{"compound": "the gas-phase dissociative electron attachment e⁻ + AlMe2Et → AlMe2⁻ + C2H5", "method": "CCSD(T)//ωB97X-D3(BJ)", "remark": "not checked against measurements", "thermochemical threshold energy at 0 K [eV]": 2.32}
{"compound": "polar orthorhombic (Pca21) ZrO2 with Lu on 12.5% of the cation sites and compensating vacancies on 3.12% of the O sites", "system": "stress-free, one quasi-random Zr28Lu4O62 cell", "method": "HSE06 on r²SCAN+rVV10 geometries", "remark": "not checked against measurements", "calculated band gap (counting any defect levels) [eV]": 5.2}
{"compound": "e + GeHBr → Br + GeH+ + 2e (dissociative ionization, gas phase)", "method": "PBE0-D3(BJ)//ωB97X-D3(BJ)", "remark": "not checked against measurements", "thermochemical threshold energy at 0 K [eV]": 11.34}
{"compound": "gas-phase dissociative electron attachment e⁻ + Ga(NMe2) → Ga⁻ + NMe2", "method": "CCSD(T)//ωB97X-D3(BJ)", "remark": "not checked against measurements; an atom's spin-orbit lowering may be too small", "thermochemical threshold energy at 0 K [eV]": 2.93}
{"compound": "a parallel bilayer of HfSe2 on GaSe sliding from AbbA BcA to AbbA CaB stacking", "system": "sites lettered from the bottom, anions in capitals, strained to a common lattice", "method": "HSE06-D3(BJ) on r²SCAN+rVV10 geometries", "remark": "not checked against measurements", "change in the electrostatic potential step (vacuum above minus below) [mV]": 67.5, "switchable 2D polarization (half the magnitude of the change in the vertical dipole per area) [pC/m]": 0.299}
{"compound": "HfCl2* → HfCl* + Cl* on Hf/N-terminated HfN(100)", "method": "r²SCAN+rVV10//rev-vdW-DF2", "remark": "this method puts whole depositions too far uphill; the program warned about an electronic state", "reaction energy (each species adsorbed separately) [eV]": 0.82}
{"compound": "low-density amorphous structure of InGaZnO4 at 4.75 grams per cubic centimetre", "system": "In atom (bonded to 5 O at 2.05 to 2.42 Å), non-defective cell, melt-quench realization 7", "method": "r²SCAN with semicore states", "remark": "such values missed their lab check, which had only other elements; a learned potential made the glass", "quadrupole coupling C_Q of ¹¹⁵In [MHz]": 477}
{"compound": "one Mn atom on a substrate-free 1T-ZrS2 single layer with an isolated S vacancy in the upper atomic plane of S", "method": "r²SCAN+rVV10", "remark": "this method missed its lab check; a site away from the opening is lower", "binding energy (at its deepest site, against the free atom, positive if bound) [eV]": 3.03, "energy relative to bulk Mn (at its deepest site) [eV]": 0.42, "energy relative to an adatom on the pristine sheet (at its deepest site) [eV]": -0.23}
{"compound": "β-SiC", "system": "Fe dopant on a C site, q = +1, S = 1/2, Fe displaced into an interstitial-vacancy-like configuration, defect density 1e20 cm⁻³, without electron-phonon scattering", "method": "PBEsol (partly with r²SCAN force constants) + T-matrix and Boltzmann transport", "remark": "the same calculation in r2SCAN missed its lab check on dopants that give free carriers; leaves out scattering by the defect's spin or reorientation; may not be converged in the phonon mesh; from a small supercell, whose images affect the defect strongly; rough, as it relaxed to another structure than r2SCAN's; that move may be an artifact of one k-point; sensitive to a small gap between the defect's levels", "lattice thermal conductivity at 300 K (with only the defect's mass change) [W/(m K)]": 258}
{"compound": "aqueous conversion of [Si(H2SiO4)(H3SiO4)(OH)2]⁻ (tetrahedral, singlet, ligand bound by 2 O, protonated at O ×5) to [Si(H3SiO4)2(OH)3]⁻ (trigonal bipyramidal, singlet, ligand bound by 2 O, protonated at O ×6)", "system": "balanced by liquid water; ligand, in any protonation state: silicate", "method": "r²SCAN-D4/SMD//B3LYP-D4 with no outer waters", "remark": "not checked against measurements", "standard Gibbs energy change at 25 °C [kJ/mol]": 35.1}
{"compound": "clean Si(001)-2×1", "system": "reaction GeH2(g) → GeH2* (addition to dangling bonds; the Ge atom bridges the two sites) at neighbouring atoms of two dimers in one row (bare Si and bare Si), 2.36 nm² cell", "method": "HSE06-D3(BJ)//r²SCAN+rVV10", "remark": "not checked against measurements; a state with two lone dangling bonds may have a lower, spin-polarized form", "reaction energy (from the separated reactants to the product) [eV]": -3.03}
{"compound": "a-SiO2 on a-InGaZnO4 (model 2)", "system": "In atom (bonded to 5 O at 2.04 to 2.47 Å and 1 F at 2.19 Å; bonded to the added F; at the interface) at an O vacancy with added 2 F (charge 0; 2.0 Å into the amorphous InGaZnO4 from the interface) in a stack", "method": "r²SCAN ΔSCF on HSE06 geometries", "remark": "atoms' shifts narrowly missed their lab check; one small model of the interface", "core-level In 3d binding-energy shift (relative to the same atom without the defect) [eV]": 0.48}
{"compound": "amorphous SiO2 surface with an OH density of 4.1 nm⁻²", "system": "MoOF4 adsorbed on a full inhibitor layer of acetic acid (bound by AcOH + OH* → C2H3O2* + H2O; 3.4 per nm²), simulation cell cross-section 1.45 nm²", "method": "transition-state theory on ωB97M-V//r²SCAN+rVV10", "remark": "not checked against measurements; one patch of a glass that a learned potential made; the slab has a lower form; with estimated vibrations", "Arrhenius activation energy of molecular desorption (400 °C) [eV]": 1.09, "log10 of the rate constant of molecular desorption in s⁻¹ (250 °C)": 7.4, "log10 of the rate constant of molecular desorption in s⁻¹ (400 °C)": 9.7, "log10 of the rate constant of molecular desorption in s⁻¹ (550 °C)": 11.2}
{"compound": "unsupported (011) nanosheet comprising 8 cationic layers of orthorhombic Pca21-HfO2", "system": "polar axis [001], coverage of 3 H2O per 37 Å² on each face, with 1 H⁺ per 37 Å² shifted from the positive face to the negative face", "method": "r²SCAN+rVV10", "remark": "not checked against measurements", "mean bond length in cation layer 7 (counted from the polarization's positive face) [Å]": 2.130, "mean bond length in cation layer 8 (counted from the polarization's positive face) [Å]": 2.109}
{"compound": "interstitially incorporated Cu in amorphous Ti38B25N37", "system": "seeded in the largest open-volume sites and relaxed, site-averaged", "method": "r2SCAN", "remark": "this method missed its lab check; a learned potential made the glass; the glass settled further at some sites; single hops understate the barrier to diffusion", "barrier of the easiest single hop [eV]": 0.93, "solution energy at the easiest hop's saddle (against bulk Cu) [eV]": 1.91}
{"compound": "dissociation of SiCl2* into SiCl* and Cl* on Si-terminated hexagonal MoSi2(10-11)", "method": "harmonic transition-state theory on RPBE//rev-vdW-DF2", "remark": "the saddle has no imaginary mode on a rigid slab; the surface itself rearranges", "log10 of the forward rate constant in s⁻¹ (200 °C)": 6.6, "log10 of the forward rate constant in s⁻¹ (300 °C)": 7.6, "log10 of the forward rate constant in s⁻¹ (400 °C)": 8.2, "log10 of the backward rate constant in s⁻¹ (300 °C, per site at unit coverages)": 4.6, "log10 of the reaction probability per collision from the gas (300 °C)": 0.0}